{"compound": "PS₃Se₄Y₈", "space_group": "R3̄m", "method": "r2SCAN", "electrons per atom (filled shells, Y 4d)": 2.2, "electrons per atom (filled shells, P 3p)": 3.9, "band centre from the Fermi level (filled shells, P 3p) [eV]": -3.72, "electrons per atom (filled shells, Se 4p)": 4.7, "band centre from the Fermi level (filled shells, Se 4p) [eV]": -4.85, "electrons per atom (filled shells, S 3p)": 4.6}
{"compound": "CuPd₁₄Sc", "space_group": "P4/mmm", "method": "r2SCAN", "electrons per atom (filled shells, Sc 3d)": 1.7, "band centre from the Fermi level (filled shells, Sc 3d) [eV]": -2.81, "electrons per atom (filled shells, Pd 4d)": 9.3, "band centre from the Fermi level (filled shells, Pd 4d) [eV]": -2.54, "electrons per atom (filled shells, Cu 3d)": 9.8, "band centre from the Fermi level (filled shells, Cu 3d) [eV]": -1.95}
{"compound": "Hg₂O₆Rb₂Te", "space_group": "C2/m", "method": "r2SCAN", "electrons per atom (filled shells, Te 5p)": 1.3, "band centre from the valence band top (filled shells, Te 5p) [eV]": -5.26, "electrons per atom (filled shells, O 2p)": 5.1, "band centre from the valence band top (filled shells, O 2p) [eV]": -2.64}
{"compound": "CeRb₄Sc₃Te₈", "space_group": "R3̄m", "method": "r2SCAN+rVV10", "electrons per atom (filled shells, Rb 4p)": 6.0, "band centre from the valence band top (filled shells, Rb 4p) [eV]": -12.13, "electrons per atom (filled shells, Ce 5d)": 1.9, "electrons per atom (filled shells, Ce 4f)": 1.2, "band centre from the valence band top (filled shells, Ce 4f) [eV]": -0.17, "electrons per atom (filled shells, Sc 3d)": 1.6}
{"compound": "Pd₂Pt₅Si₃", "space_group": "Cmc2₁", "method": "r2SCAN", "electrons per atom (filled shells, Pd 4d)": 9.3, "band centre from the Fermi level (filled shells, Pd 4d) [eV]": -2.99, "electrons per atom (filled shells, Pt 5d)": 9.0, "band centre from the Fermi level (filled shells, Pt 5d) [eV]": -3.99, "electrons per atom (filled shells, Si 3p)": 2.8, "band centre from the Fermi level (filled shells, Si 3p) [eV]": -5.21}
{"compound": "AuNiZn", "space_group": "I4mm", "method": "r2SCAN", "electrons per atom (filled shells, Ni 3d)": 9.0, "band centre from the Fermi level (filled shells, Ni 3d) [eV]": -1.43, "electrons per atom (filled shells, Au 5d)": 9.7, "band centre from the Fermi level (filled shells, Au 5d) [eV]": -4.98, "electrons per atom (filled shells, Zn 3d)": 10, "band centre from the Fermi level (filled shells, Zn 3d) [eV]": -7.56}
{"compound": "MgRh5Zn4", "space_group": "P4/mmm", "method": "r2SCAN", "electrons per atom (filled shells, Rh 4d)": 8.7, "band centre from the Fermi level (filled shells, Rh 4d) [eV]": -1.86, "electrons per atom (filled shells, Zn 3d)": 10, "band centre from the Fermi level (filled shells, Zn 3d) [eV]": -6.67}
{"compound": "Y6GaAl2", "space_group": "Immm", "method": "r2SCAN", "electrons per atom (filled shells, Y 4d)": 2.0, "band centre from the Fermi level (filled shells, Y 4d) [eV]": -1.21, "electrons per atom (filled shells, Ga 4s)": 1.2, "band centre from the Fermi level (filled shells, Ga 4s) [eV]": -6.09, "electrons per atom (filled shells, Ga 4p)": 2.6, "band centre from the Fermi level (filled shells, Ga 4p) [eV]": -1.63}
{"compound": "C₁₈H₁₁BF₅NO", "space_group": "P1̄", "method": "r2SCAN+rVV10", "electrons per atom (filled shells, C 2p)": 2.7, "band centre from the valence band top (filled shells, C 2p) [eV]": -5.21, "electrons per atom (filled shells, H 1s)": 0.7, "band centre from the valence band top (filled shells, H 1s) [eV]": -6.05, "electrons per atom (filled shells, B 2p)": 1.0, "band centre from the valence band top (filled shells, B 2p) [eV]": -7.34}
{"compound": "FeNiTa", "space_group": "Imma", "method": "r2SCAN", "electrons per atom (filled shells, Ta 5d)": 4.1, "band centre from the Fermi level (filled shells, Ta 5d) [eV]": -2.59, "electrons per atom (filled shells, Fe 3d)": 6.7, "band centre from the Fermi level (filled shells, Fe 3d) [eV]": -2.87, "electrons per atom (filled shells, Ni 3d)": 8.8, "band centre from the Fermi level (filled shells, Ni 3d) [eV]": -2.58}
{"compound": "BaHg₂Tl₂", "space_group": "P4₂/mnm", "method": "r2SCAN", "electrons per atom (filled shells, Ba 5p)": 6.0, "band centre from the Fermi level (filled shells, Ba 5p) [eV]": -14.39, "electrons per atom (filled shells, Hg 5d)": 9.9, "band centre from the Fermi level (filled shells, Hg 5d) [eV]": -7.52, "electrons per atom (filled shells, Tl 6s)": 1.6, "band centre from the Fermi level (filled shells, Tl 6s) [eV]": -6.05}
{"compound": "AgAl₃Ga₆", "space_group": "Cmc2₁", "method": "r2SCAN", "electrons per atom (filled shells, Ag 4d)": 9.7, "band centre from the Fermi level (filled shells, Ag 4d) [eV]": -5.40, "electrons per atom (filled shells, Ga 4s)": 1.2, "band centre from the Fermi level (filled shells, Ga 4s) [eV]": -5.88, "electrons per atom (filled shells, Ga 4p)": 2.0, "band centre from the Fermi level (filled shells, Ga 4p) [eV]": -3.81}
{"compound": "Fe₂Pd₈Zr", "space_group": "C2/m", "method": "r2SCAN", "electrons per atom (filled shells, Zr 4d)": 2.8, "band centre from the Fermi level (filled shells, Zr 4d) [eV]": -3.14, "electrons per atom (filled shells, Fe 3d)": 6.4, "band centre from the Fermi level (filled shells, Fe 3d) [eV]": -3.88, "electrons per atom (filled shells, Pd 4d)": 9.3, "band centre from the Fermi level (filled shells, Pd 4d) [eV]": -3.07}
{"compound": "K2CoBr6", "space_group": "R-3m", "method": "r2SCAN+U+rVV10", "electrons per atom (filled shells, K 3p)": 6.0, "band centre from the Fermi level (filled shells, K 3p) [eV]": -12.32, "electrons per atom (filled shells, Co 3d)": 7.3, "band centre from the Fermi level (filled shells, Co 3d) [eV]": -3.65, "electrons per atom (filled shells, Br 4p)": 5.4, "band centre from the Fermi level (filled shells, Br 4p) [eV]": -1.72}
{"compound": "La2Ag2Si3", "space_group": "Cmcm", "method": "r2SCAN", "electrons per atom (filled shells, Si 3p)": 3.0, "band centre from the Fermi level (filled shells, Si 3p) [eV]": -3.01}
{"compound": "Cl₄I₂NpRb₂", "space_group": "I4/mmm", "method": "r2SCAN+U", "electrons per atom (filled shells, Rb 4p)": 6.0, "band centre from the valence band top (filled shells, Rb 4p) [eV]": -9.64, "electrons per atom (filled shells, Np 6d)": 2.3, "electrons per atom (filled shells, Np 5f)": 3.8, "band centre from the valence band top (filled shells, Np 5f) [eV]": -0.84, "electrons per atom (filled shells, I 5p)": 5.4}
{"compound": "K2PbNb2O7", "space_group": "I4/mmm", "method": "r2SCAN", "electrons per atom (filled shells, Nb 4d)": 2.5, "band centre from the valence band top (filled shells, Nb 4d) [eV]": -3.80, "electrons per atom (filled shells, O 2p)": 4.9, "band centre from the valence band top (filled shells, O 2p) [eV]": -2.30}
{"compound": "ordered Ag₃In₀.₂Ga₀.₈", "space_group": "P4/mmm", "method": "r2SCAN", "electrons per atom (filled shells, Ag 4d)": 9.8, "band centre from the Fermi level (filled shells, Ag 4d) [eV]": -5.10, "electrons per atom (filled shells, In 5s)": 1.4, "band centre from the Fermi level (filled shells, In 5s) [eV]": -6.03, "electrons per atom (filled shells, In 5p)": 2.5, "band centre from the Fermi level (filled shells, In 5p) [eV]": -3.43}
{"compound": "KTbCr2O8", "space_group": "P212121", "method": "r2SCAN", "electrons per atom (filled shells, K 3p)": 6.0, "band centre from the valence band top (filled shells, K 3p) [eV]": -10.89, "electrons per atom (filled shells, Tb 5d)": 1.1, "band centre from the valence band top (filled shells, Tb 5d) [eV]": -2.90, "electrons per atom (filled shells, Cr 3d)": 3.9, "band centre from the valence band top (filled shells, Cr 3d) [eV]": -3.62}
{"compound": "RhCl4F6", "space_group": "P21/c", "method": "r2SCAN+rVV10", "electrons per atom (filled shells, Rh 4d)": 6.3, "band centre from the valence band top (filled shells, Rh 4d) [eV]": -4.64, "electrons per atom (filled shells, Cl 3p)": 4.6, "band centre from the valence band top (filled shells, Cl 3p) [eV]": -3.06, "electrons per atom (filled shells, F 2p)": 5.5, "band centre from the valence band top (filled shells, F 2p) [eV]": -3.36}
{"compound": "CaCd₂In", "space_group": "Cmcm", "method": "r2SCAN", "electrons per atom (filled shells, Cd 4d)": 10, "band centre from the Fermi level (filled shells, Cd 4d) [eV]": -9.09, "electrons per atom (filled shells, In 5s)": 1.6, "band centre from the Fermi level (filled shells, In 5s) [eV]": -5.44, "electrons per atom (filled shells, In 5p)": 3.6, "band centre from the Fermi level (filled shells, In 5p) [eV]": -2.00}
{"compound": "fergusonite LaNbO₄", "space_group": "C2/c", "method": "r2SCAN", "electrons per atom (filled shells, La 5d)": 1.1, "band centre from the valence band top (filled shells, La 5d) [eV]": -2.59, "electrons per atom (filled shells, La 4f)": 0.2, "band centre from the valence band top (filled shells, La 4f) [eV]": -1.61, "electrons per atom (filled shells, Nb 4d)": 2.6, "band centre from the valence band top (filled shells, Nb 4d) [eV]": -3.11}
{"compound": "CoCrO₆Pa", "space_group": "P1̄", "method": "r2SCAN+U", "electrons per atom (filled shells, Co 3d)": 7.1, "band centre from the valence band top (filled shells, Co 3d) [eV]": -2.82, "electrons per atom (filled shells, Cr 3d)": 3.9, "band centre from the valence band top (filled shells, Cr 3d) [eV]": -4.22, "electrons per atom (filled shells, Pa 6d)": 1.5, "band centre from the valence band top (filled shells, Pa 6d) [eV]": -4.24}
{"compound": "AsMnV", "space_group": "P4/nmm", "method": "r2SCAN", "electrons per atom (filled shells, V 3d)": 4.1, "band centre from the Fermi level (filled shells, V 3d) [eV]": -2.12, "electrons per atom (filled shells, Mn 3d)": 5.6, "band centre from the Fermi level (filled shells, Mn 3d) [eV]": -3.45, "electrons per atom (filled shells, As 4s)": 1.6, "band centre from the Fermi level (filled shells, As 4s) [eV]": -12.58}